DFT results

With DFT-r2SCAN, we obtain for Rh$_{2}$CuZn$_{6}$ (C2/m) a mean Bader effective charge Q$_{B}$ of Rh of -0.64 e, a mean Bader effective charge Q$_{B}$ of Cu of 0.01 e and a mean Bader effective charge Q$_{B}$ of Zn of 0.21 e.
Calculations on ZrNbO$_{4}$ (P2$_{1}$/c) with DFT-r2SCAN yield a mean Bader effective charge Q$_{B}$ of Zr of 2.69 e, a mean Bader effective charge Q$_{B}$ of Nb of 2.55 e and a mean Bader effective charge Q$_{B}$ of O of -1.31 e.
With DFT-r2SCAN, we obtain for LaPtAu11 (C2/m) a mean Bader effective charge Q$_{B}$ of La of 1.86 e, a mean Bader effective charge Q$_{B}$ of Pt of -0.25 e and a mean Bader effective charge Q$_{B}$ of Au of -0.15 e.
With DFT-r2SCAN, we obtain for Zn$_{4}$SeS$_{3}$ (R3m) a mean Bader effective charge Q$_{B}$ of Zn of 0.93 e, a mean Bader effective charge Q$_{B}$ of Se of -0.83 e and a mean Bader effective charge Q$_{B}$ of S of -0.96 e.